{"formula": "subsurface interstitial F under the Rh(111) surface", "case": "the most weakly bound atom of an adsorbed layer of 5.3 F atoms/nm² (3 per cell), with the others left on the surface, most stable site 2.15 to 4.3 Å deep", "xc": "rev-vdW-DF2", "remark": "a host atom moved far off its site; metastable, as a structure with a displaced host atom lies lower", "height of F above the clean surface's top atoms [Å]": -2.65, "distance from F to the nearest Rh [Å]": 2.07, "distance from F to the nearest other F of the layer [Å]": 4.76, "Bader charge of F [e]": -0.67}
{"formula": "wurtzite GaN", "sg": "P63mc", "case": "Be on Ga's site next to Fe on Ga's site, charge 0, spin 3, about C1 symmetry, nucleus: Be with 3 N at 1.71 to 1.72 Å, part of the defect, 3.16 Å from the atom with the most spin", "xc": "DD-PBE0 on HSE06 geometries", "remark": "a state with opposed spins is lower; not HSE06's ground state", "isotropic ⁹Be hyperfine coupling a [MHz]": -0.43, "axial ⁹Be hyperfine coupling b (A∥ = a + 2b) [MHz]": -0.25, "quadrupole coupling eQVzz/h of ⁹Be [MHz]": 2.07, "net spin on the atom (in its Voronoi cell) [electrons]": 0.021}
{"formula": "α-cristobalite SiO2(101) with 4.9 single silanols per nm²", "case": "band of the O-H stretch of hydrogen-bonded OH bonded to Al and Si (one mode per cell) at the reacting site after the step O-SiMe3* + AlMe3 → O-AlMe2* + SiMe4 (earlier: SiMe3(NMe2) binds at O-H and loses NMe2 as HNMe2), 1.6 nm² cell", "xc": "GGA-PBEsol", "remark": "not checked against measurements; the product may have lower forms", "infrared intensity (per cell, field normal to the surface) [km/mol]": 1.1}
{"formula": "polar Pca2_1 Hf₀.₅Zr₀.₅O₂(001) slab between the Ti faces of two TiN(111) electrodes shorted together", "case": "film 8 cation planes thick, ordered alloy, rock-salt TiN strained in-plane to the film, abrupt one-domain model, polarization measured against cubic fluorite, O depleted by 1/2 per outermost cation at the top interface, polarization toward the top interface", "xc": "RPBE on r2SCAN+rVV10 geometries", "remark": "not checked against measurements; the film became distorted at an interface", "out-of-plane electric field in the film (negative if it opposes the polarization) [MV/cm]": -2.9}